Computed values

Formula & System & Method & Remark & ε(+1/0) − E$_{VBM}$ (monoclinic HfO$_{2}$) [eV] \\
\hline
H-decorated V_O near the interface between the (001) face of monoclinic HfO$_{2}$ and amorphous SiO$_{2}$ & 5.9 Å into the monoclinic HfO2 from interface 1 & HISS & one site in one model; a metastable level in HSE06; the same calculation in HSE06 missed its lab check & 5.99 \\